compound	space group	functional	remark	result
rhombohedral Cd5Hg2Te7	R3m, No. 160	Stillinger-Weber (force field)	without LO-TO splitting	highest Γ-point phonon frequency 203 cm-1
monoclinic Rb2LaYO4	P2/m, No. 10	PBEsol	-	formation enthalpy -2.7 eV/atom